First-principles data

The etch step HBr(g) → Br (on 1 Ti) + H (on 1 O), with the surface's Ti-F formed (HBr splitting its H-Br bond, starting over Ti and O) on anatase TiO2(001) fluorinated with 4.7 terminal F nm⁻² (surface area of 1.28 nm² per cell) was studied in r²SCAN+rVV10 (remark: the saddle covers only a later part of the step), where its Br-H distance at the transition state (a bond that the reaction breaks) equals 1.50 Å and its lower bound on the transition state's imaginary frequency equals 276 cm-1.